Calculated properties

At the r2SCAN-D4//PBE0-D3(BJ) level, the gas-phase reaction Ga(EtCp)3 → Ga(EtCp)2 + EtCp (remark: not checked against measurements) shows a bond dissociation enthalpy at 298 K of 238.4 kJ/mol.

At the r2SCAN-D4//PBE0-D3(BJ) level, the gas-phase reaction Co(iPr-fmd)3 → Co(iPr-fmd)2 + iPr-fmd (iPr-fmd: N,N'-diisopropylformamidinato) (remark: not checked against measurements; the functionals disagree widely) shows a bond dissociation enthalpy at 298 K of 199.9 kJ/mol.

According to PBE0-D3(BJ), the gas-phase reaction NbF5 → NbF4 + F (remark: not checked against measurements) has a bond dissociation enthalpy at 298 K of 503.9 kJ/mol and an entropy of reaction at 298 K and 1 bar of 151 J/(mol K).

According to PBE0-D3(BJ), the gas-phase reaction YCp2(OtBu) → YCp2 + OtBu (remark: not checked against measurements) has a bond dissociation enthalpy at 298 K of 469.6 kJ/mol and an entropy of reaction at 298 K and 1 bar of 174 J/(mol K).

At the ωB97M-V//PBE0-D3(BJ) level, the gas-phase reaction BaCl2 → BaCl + Cl (remark: not checked against measurements) shows a bond dissociation enthalpy at 298 K of 496.0 kJ/mol, a ΔG_r at 298 K and 1 bar of 464 kJ/mol, a ΔG_r at 500 K and 1 bar of 441 kJ/mol and a ΔG_r at 700 K and 1 bar of 417 kJ/mol.

According to r2SCAN-D4//PBE0-D3(BJ), the gas-phase reaction SbCl2(SH) → SbCl2 + SH (remark: not checked against measurements) has a bond dissociation enthalpy at 298 K of 250.9 kJ/mol.

At the r2SCAN-D4//PBE0-D3(BJ) level, the gas-phase reaction SiMe3(NEtMe) → SiMe2(NEtMe) + Me shows a bond dissociation enthalpy at 298 K of 346.6 kJ/mol.

According to CCSD(T)//PBE0-D3(BJ), the gas-phase reaction Ti(SiH3)(NMe2)3 → Ti(NMe2)3 + SiH3 (remark: not checked against measurements) has a bond dissociation enthalpy at 298 K of 257.5 kJ/mol.

According to ωB97M(2)//PBE0-D3(BJ), the gas-phase reaction Y(SMe)3 → Y(SMe)2 + SMe (remark: not checked against measurements) has a bond dissociation enthalpy at 298 K of 366.9 kJ/mol.

At the r2SCAN-D4//PBE0-D3(BJ) level, the gas-phase reaction PbI2 → PbI + I (remark: spin-orbit coupling is treated only roughly) shows a bond dissociation enthalpy at 298 K of 220.3 kJ/mol.

At the PBE0-D3(BJ) level, the gas-phase reaction Ga(acac) → Ga + acac (acac: acetylacetonato) (remark: not checked against measurements) shows a bond dissociation enthalpy at 298 K of 411.3 kJ/mol and an entropy of reaction at 298 K and 1 bar of 145 J/(mol K).

At the ωB97M-V//PBE0-D3(BJ) level, the gas-phase reaction Sr(OMe)2 → Sr(OMe) + OMe (remark: not checked against measurements) shows a bond dissociation enthalpy at 298 K of 378.8 kJ/mol, a ΔG_r at 298 K and 1 bar of 342 kJ/mol, a ΔG_r at 500 K and 1 bar of 314 kJ/mol and a ΔG_r at 700 K and 1 bar of 286 kJ/mol.

According to r2SCAN-D4//PBE0-D3(BJ), the gas-phase reaction W(NtBu)2(NEtMe)2 → W(NtBu)2(NEtMe) + NEtMe (remark: not checked against measurements) has a bond dissociation enthalpy at 298 K of 333.7 kJ/mol.

At the ωB97M-V//PBE0-D3(BJ) level, the gas-phase reaction Ca(nacnac)2 → Ca(nacnac) + nacnac (nacnac: N,N'-dimethyl-2,4-pentanediiminato) (remark: not checked against measurements) shows a bond dissociation enthalpy at 298 K of 429.3 kJ/mol, a ΔG_r at 298 K and 1 bar of 368 kJ/mol, a ΔG_r at 500 K and 1 bar of 324 kJ/mol and a ΔG_r at 700 K and 1 bar of 280 kJ/mol.

At the CCSD(T)//PBE0-D3(BJ) level, the gas-phase reaction TaF2 → TaF + F (remark: a ground state's spin is unsure; spin-orbit coupling is treated only roughly; the program warned about an electronic state) shows a bond dissociation enthalpy at 298 K of 654.5 kJ/mol.

At the ωB97M(2)//PBE0-D3(BJ) level, the gas-phase reaction Ti(C5Me5)(NEt2)3 → Ti(C5Me5)(NEt2)2 + NEt2 (remark: not checked against measurements) shows a bond dissociation enthalpy at 298 K of 264.5 kJ/mol.